Simulation summary

[HSE06-D3(BJ) on r²SCAN+rVV10 geometries] bilayer of α-In2Se3-type In2Te3 (fourfold side down) in AbBcA CbBaC stacking, sites lettered from the bottom, anions in capitals (remark: not checked against measurements; a layer's own planes slip at some shifts, so it may keep its form only by symmetry; sensitive to the layer spacing, which this method didn't relax): relative energy with respect to AbBcA BaAcB stacking = -4.90 meV per unit cell